[RPBE//rev-vdW-DF2] the reaction cyclo[CCHCHCHCH]* → CHCHCHCHC* on Ir(111): activation energy (Ea) relative to the adsorbed reactant state = 0.90 eV
[rev-vdW-DF2] decomposition of adsorbed Al(C2H5)I to adsorbed AlI and adsorbed C2H5 on Al-terminated θ-CuAl2(001) (remark: this method missed its lab check): activation energy (Ea) relative to the adsorbed reactant state = 0.57 eV
[RPBE//rev-vdW-DF2] cyclo[C(CH2CH3)(SiI3)CHCHCHCH](ads) → cyclo[C(CH2CH3)(SiI2)CHCHCHCH](ads) + I(ads) on the mixed Ru/Si-terminated (110) surface of CsCl-structured RuSi (remark: the reactant is unbound in this method, so this means little): activation energy (Ea) relative to the adsorbed reactant state = 0.49 eV
[r2SCAN+rVV10//rev-vdW-DF2] the reaction CHNH* → HCN* + H* on Al-terminated Al3Ti(110) (remark: the same calculation in rev-vdW-DF2 missed its lab check): activation energy (Ea) relative to the adsorbed reactant state = 1.12 eV
[rev-vdW-DF2] CH2C(C)C(C)CO* fragmentation step giving CH2C(C)CC* + CO* on an Ru(0001) slab (remark: this method missed its lab check): activation energy (Ea) relative to the adsorbed reactant state = 0.65 eV
[rev-vdW-DF2] CH3N* → CH3* + N* on Al/Ir-terminated IrAl(110) (remark: this method missed its lab check): activation energy (Ea) relative to the adsorbed reactant state = 1.94 eV
[RPBE//rev-vdW-DF2] loss of one I atom from adsorbed MoOI3 to the Mo(110) surface, leaving MoOI2* and I*, at a silicon precoverage of 14.3 atoms per nm², 1.12 nm² cell: activation energy (Ea) relative to the adsorbed reactant state = 0.41 eV, coverage-induced shift of the transition-state energy from its clean-surface value, both relative to the gas phase = 3.52 eV
[r2SCAN+rVV10//rev-vdW-DF2] Ti(NH)Br4* → TiBr4* + NH* on N/Ti-terminated TiN(100) (remark: the same calculation in rev-vdW-DF2 missed its lab check): activation energy (Ea) relative to the adsorbed reactant state = 2.27 eV
[RPBE//rev-vdW-DF2] the reaction SiH3Br* → SiH2Br* + H* on Si-terminated hexagonal MoSi2(10-11) (remark: the saddle is mainly another motion than the bond's breaking; further bonds break past the saddle; the reactant is unbound in this method, so this means little): activation energy (Ea) relative to the adsorbed reactant state = 0.34 eV
[rev-vdW-DF2] CH2CCCCH2* → CH2CC* + CH2C* on the Sc/Si-terminated ScSi(010) surface (lattice parameters c < a < b) (remark: this method missed its lab check): activation energy (Ea) relative to the adsorbed reactant state = 1.30 eV, transition-state energy referenced to the vapour-phase reactant = -2.09 eV
[rev-vdW-DF2] Al–I bond cleavage in adsorbed Al(N(CH3)2)I to give adsorbed Al(N(CH3)2) and I on Al/Sc-terminated Al3Sc(111) (remark: this method missed its lab check): activation energy (Ea) relative to the adsorbed reactant state = 0.29 eV
[rev-vdW-DF2] Cl-transfer step from adsorbed Al(CH3)3Cl to the Rh(211) surface, Al(CH3)3Cl* → Al(CH3)3* + Cl* (remark: this method missed its lab check; a pose with a barely broken bond is lower; the saddle is mainly another motion than the bond's breaking; further bonds break past the saddle): activation energy (Ea) relative to the adsorbed reactant state = 0.19 eV
[optB88-vdW//rev-vdW-DF2] HF_ads → F_ads + H_ads on the Si termination of C49-TiSi2(021) (unit cell with a < c < b) (remark: the same calculation in rev-vdW-DF2 missed its lab check): activation energy (Ea) relative to the adsorbed reactant state = 0.04 eV, transition-state energy referenced to the vapour-phase reactant = -0.22 eV
[RPBE//rev-vdW-DF2] Ta(CH3O)3* + NH2* formation from Ta(CH3O)3(NH2)* on the (10-11) plane of ε-TaN with a terminating N layer: activation energy (Ea) relative to the adsorbed reactant state = 0.76 eV
[optB88-vdW//rev-vdW-DF2] HCHO_ads → HCO_ads + H_ads on silicon-terminated NiSi2(111) (remark: the same calculation in rev-vdW-DF2 missed its lab check): activation energy (Ea) relative to the adsorbed reactant state = 1.46 eV, transition-state energy referenced to the vapour-phase reactant = -0.07 eV
[r2SCAN+rVV10//rev-vdW-DF2] CHCHCHCC* → CHCHCH* + C2* on Ni/Si-terminated NiSi(111) (remark: the same calculation in rev-vdW-DF2 missed its lab check): activation energy (Ea) relative to the adsorbed reactant state = 1.47 eV
[optB88-vdW//rev-vdW-DF2] reaction Pt(CH3)2(a) → Pt(CH2)(CH3)(a) + H(a) on PtSi(011), Si termination, b < a < c axis convention (remark: the same calculation in rev-vdW-DF2 missed its lab check; a pose with a barely broken bond is lower): activation energy (Ea) relative to the adsorbed reactant state = 1.56 eV
[RPBE//rev-vdW-DF2] fragmentation of adsorbed Al(C2H5)F2 into AlF2 and C2H5 adspecies on Al-terminated RuAl(100): activation energy (Ea) relative to the adsorbed reactant state = 1.24 eV, transition-state energy referenced to the vapour-phase reactant = -0.47 eV
[optB88-vdW//rev-vdW-DF2] reaction Al(dmap)* → Al* + dmap* on Cu(111), dmap: 1-dimethylamino-2-propoxide (remark: the same calculation in rev-vdW-DF2 missed its lab check; the saddle has no imaginary mode on a rigid slab; DFT didn't follow the whole path): activation energy (Ea) relative to the adsorbed reactant state = 2.04 eV
[optB88-vdW//rev-vdW-DF2] SiBr2I_ads → SiBr2_ads + I_ads on silicon-terminated TaSi2(10-12) (remark: the same calculation in rev-vdW-DF2 missed its lab check): activation energy (Ea) relative to the adsorbed reactant state = 0.08 eV
[r2SCAN+rVV10//rev-vdW-DF2] decomposition CH3N* → CH3* + N* over Ni-terminated δ-Ni2Si(100), indexed with b < a < c (remark: the same calculation in rev-vdW-DF2 missed its lab check): activation energy (Ea) relative to the adsorbed reactant state = 1.41 eV
[optB88-vdW//rev-vdW-DF2] fragmentation of adsorbed CH3C(CH)NCCH2 into CH3CCH and CH2CN adspecies on Si-terminated CoSi2(111) (remark: the same calculation in rev-vdW-DF2 missed its lab check): activation energy (Ea) relative to the adsorbed reactant state = 1.19 eV
[optB88-vdW//rev-vdW-DF2] the reaction CH3CH2CH2CH* → CH3CH2CH2C* + H* on Ni(111) (remark: the same calculation in rev-vdW-DF2 missed its lab check): activation energy (Ea) relative to the adsorbed reactant state = 0.20 eV
[r2SCAN+rVV10//rev-vdW-DF2] dissociation of SiBrCl3* into SiCl3* and Br* on the Si-terminated TiSi(210) surface (lattice parameters b < c < a) (remark: the same calculation in rev-vdW-DF2 missed its lab check): activation energy (Ea) relative to the adsorbed reactant state = 0.34 eV, transition-state energy referenced to the vapour-phase reactant = -0.33 eV